Simulation summary

DFT-r2SCAN gives the interface between largely disordered Be3Ti and amorphous Al2O3, with 7 interfacial O atoms per nm² (remark: a learned potential made the glass; this method failed its lab check) a Φm,eff of 3.761 eV.
DFT-r2SCAN gives Rh on amorphous HfO2 (remark: a learned potential made the glass; this method failed a lab check: effective work function on HfO₂) a Φm,eff of 4.675 eV.
DFT-r2SCAN predicts that the interface between largely disordered Pb and amorphous HfO2, with 2 interfacial O atoms per nm² (remark: a learned potential made the glass; this method failed its lab check) has a Φm,eff of 4.533 eV.
DFT-r2SCAN predicts that the interface between CrW and amorphous ZrO2 (remark: a learned potential made the glass; this method failed a lab check: effective work function on HfO₂) has a Φm,eff of 4.113 eV.
DFT-r2SCAN predicts that the interface between HfNb and amorphous ZrO2 (remark: a learned potential made the glass; this method failed a lab check: effective work function on HfO₂) has a Φm,eff of 3.789 eV.
DFT-r2SCAN predicts that the interface between crystalline Mo3Zn and amorphous ZrO2, with 4.5 interfacial O atoms per nm² (remark: a learned potential made the glass; this method failed its lab check) has a Φm,eff of 4.299 eV.
DFT-r2SCAN predicts that MoRu on amorphous SiO2 (remark: a learned potential made the glass) has a Φm,eff of 4.101 eV and a work function of the separated electrode of 4.228 eV.
DFT-r2SCAN predicts that the interface between crystalline AuMo and amorphous HfO2, with 2 interfacial O atoms per nm² (remark: a learned potential made the glass; this method failed its lab check) has a Φm,eff of 4.614 eV.
DFT-r2SCAN gives the interface between crystalline HfTiN2 and amorphous ZrO2, with 2 interfacial O atoms per nm² (remark: a learned potential made the glass; this method failed its lab check) a Φm,eff of 3.986 eV.
DFT-r2SCAN gives the interface between crystalline Ir3Tc and amorphous ZrO2 (remark: a learned potential made the glass; this method failed its lab check) a Φm,eff of 4.819 eV.
DFT-r2SCAN predicts that the interface between crystalline NbZrN2 and amorphous HfO2 (remark: a learned potential made the glass; this method failed its lab check) has a Φm,eff of 3.405 eV.
DFT-r2SCAN gives largely disordered BePt on amorphous HfO2 with 7 O/nm² between them (remark: a learned potential made the glass; this method failed its lab check) a Φm,eff of 5.147 eV.